Calculated properties

Crystal, System, Theory, Remark, Initial-state Zn 1s core-level binding energy shift relative to the Zn average in the defect-free film [eV], "ΔEB(Zn 1s, initial state) with respect to the same site in the defect-free cell [eV]"
amorphous In-Zn oxide (In:Zn = 1:3), "Zn atom (neighbours O at 1.85, 1.90 and 1.94 Å; nearest metal Zn at 2.73 Å; 2.59 Å from the defect) at an O vacancy (charge +2; the missing O was bonded to 1 In and 3 Zn; nearest metals Zn at 2.3 Å, In at 2.3 Å, Zn at 2.6 Å, Zn at 2.7 Å and Zn at 2.7 Å)", r2SCAN, "not checked against measurements; a learned potential made the glass; without the cell's charged background, about 0.2 eV higher per unit of positive charge; with the core hole its sign may differ", 0.61, 0.79
amorphous Ga-Zn-O with Ga:Zn = 1:5, "Zn atom (bonded to 4 O; 3.96 Å from the defect) at an O vacancy (charge 0; the missing O was bonded to 1 Ga and 2 Zn; nearest metals Zn at 1.6 Å, Zn at 1.6 Å, Ga at 2.4 Å, Zn at 2.7 Å and Zn at 2.8 Å)", r2SCAN, not checked against measurements; a learned potential made the glass; with the core hole its sign may differ, 0.42, -0.01
amorphous In-Ga-Zn oxide (In:Ga:Zn = 2:3:1), "Zn atom (bonded to 4 O; 2.32 Å from the defect) at an O vacancy (charge +2; the missing O was bonded to 1 In, 1 Ga and 1 Zn; nearest metals Zn at 2.3 Å, In at 2.4 Å, Ga at 2.6 Å, In at 3.0 Å and In at 3.2 Å)", r2SCAN, "not checked against measurements; a learned potential made the glass; includes a lasting rearrangement of the glass; without the cell's charged background, about 0.2 eV higher per unit of positive charge; with the core hole its sign may differ", 0.52, 0.69
non-crystalline In–Ga–Zn oxide with [In]:[Ga]:[Zn] = 5:1:6, "Zn atom (bonded to 4 O; 3.40 Å from the defect) at an O vacancy holding one H (charge -1; as H on metal; the missing O was bonded to 3 In and 1 Ga; nearest metals In at 2.2 Å, In at 2.6 Å, Ga at 2.7 Å, In at 2.8 Å and In at 3.3 Å)", r2SCAN, "not checked against measurements; a learned potential made the glass; it may ionize in a larger cell; metals trap two of the electrons, and in HSE06 such forms are almost never as stable as charge +1; without the cell's charged background, about 0.2 eV higher per unit of positive charge; with the core hole its sign may differ", -0.20, -0.33
amorphous In-Zn oxide (In:Zn = 1:5), "Zn atom (bonded to 4 O; 3.57 Å from the defect) (the lower in shift of 2 such) at an O vacancy (charge 0; the missing O was bonded to 1 In and 3 Zn; nearest metals Zn at 1.7 Å, Zn at 1.7 Å, Zn at 1.7 Å, In at 2.5 Å and In at 3.4 Å)", r2SCAN, not checked against measurements; a learned potential made the glass; with the core hole its sign may differ, -0.09, -0.10
non-crystalline In–Ga–Zn oxide with [In]:[Ga]:[Zn] = 1:1:4, "Zn atom (bonded to 5 O; 3.78 Å from the defect) at an O vacancy holding one H (charge -1; as H on metal; the missing O was bonded to 1 Ga and 2 Zn; nearest metals Ga at 1.6 Å, Zn at 1.7 Å, Zn at 2.3 Å, Zn at 3.1 Å and Zn at 3.2 Å)", r2SCAN, "not checked against measurements; a learned potential made the glass; metals trap two of the electrons, and in HSE06 such forms are almost never as stable as charge +1; without the cell's charged background, about 0.2 eV higher per unit of positive charge; with the core hole its sign may differ", 0.07, 0.12
non-crystalline In–Ga–Zn oxide with [In]:[Ga]:[Zn] = 1:3:2, "Zn atom (bonded to 4 O; 2.97 Å from the defect) at an O vacancy holding one H (charge +1; as H on metal; the missing O was bonded to 1 Ga and 3 Zn; nearest metals Zn at 1.9 Å, Zn at 1.9 Å, Ga at 2.4 Å, Zn at 3.0 Å and Ga at 3.4 Å)", r2SCAN, "not checked against measurements; a learned potential made the glass; without the cell's charged background, about 0.2 eV higher per unit of positive charge; with the core hole its sign may differ", 0.06, 0.08
glassy InGaZnO₄, "Zn atom (bonded to 4 O; 2.82 Å from the defect) at an O vacancy holding two H (charge 0; as one H on metal and a hydroxyl; the missing O was bonded to 3 In; nearest metals In at 2.0 Å, In at 2.2 Å, In at 2.3 Å, Zn at 3.0 Å and In at 3.2 Å)", r2SCAN, not checked against measurements; a learned potential made the glass; includes a lasting rearrangement of the glass; with the core hole its sign may differ, 0.14, 0.05
amorphous Ga-Zn-O with Ga:Zn = 1:2, "Zn atom (with a share of the trapped electrons; neighbours O at 2.00, 2.18 and 2.30 Å; nearest metal Zn at 2.44 Å; 2.8 Å from the defect) at an O vacancy holding one H (charge -1; as H on metal; the missing O was bonded to 1 Ga and 3 Zn; nearest metals Ga at 1.8 Å, Zn at 2.1 Å, Zn at 2.2 Å, Zn at 2.8 Å and Zn at 3.2 Å)", r2SCAN, "not checked against measurements; a learned potential made the glass; metals trap two of the electrons, and in HSE06 such forms are almost never as stable as charge +1; without the cell's charged background, about 0.2 eV higher per unit of positive charge; with the core hole its sign may differ", 0.92, 0.88
amorphous Ga-Zn-O with Ga:Zn = 2:1, "Zn atom (bonded to 4 O; 2.63 Å from the defect) at interstitial H (charge +1; as a hydroxyl; nearest metals Ga at 2.5 Å, Zn at 2.6 Å, Ga at 3.2 Å, Zn at 3.3 Å and Ga at 3.3 Å)", r2SCAN, "not checked against measurements; a learned potential made the glass; includes a lasting rearrangement of the glass; without the cell's charged background, about 0.2 eV higher per unit of positive charge; with the core hole its sign may differ", 0.43, 0.06
amorphous Ga-Zn-O with Ga:Zn = 1:1, "Zn atom (bonded to 4 O and 1 H; to 4 O without the defect; 2.19 Å from the defect) at interstitial H (charge -1; as H on metal; nearest metals Ga at 1.6 Å, Zn at 2.2 Å, Ga at 2.5 Å, Zn at 2.9 Å and Zn at 3.0 Å)", r2SCAN, "not checked against measurements; a learned potential made the glass; usually not the lowest form at this charge; without the cell's charged background, about 0.2 eV higher per unit of positive charge; with the core hole its sign may differ", -0.30, -0.14
amorphous In-Ga-Zn oxide (In:Ga:Zn = 2:1:1), "Zn atom (bonded to 3 O and 1 H; to 4 O without the defect; 1.88 Å from the defect) at an O vacancy holding one H (charge -1; as H on metal; the missing O was bonded to 1 In, 2 Ga and 1 Zn; nearest metals Ga at 1.6 Å, Ga at 1.6 Å, Zn at 2.1 Å, In at 2.1 Å and In at 3.7 Å)", r2SCAN, "not checked against measurements; a learned potential made the glass; it may ionize in a larger cell; metals trap two of the electrons, and in HSE06 such forms are almost never as stable as charge +1; without the cell's charged background, about 0.2 eV higher per unit of positive charge; with the core hole its sign may differ", 0.48, 0.15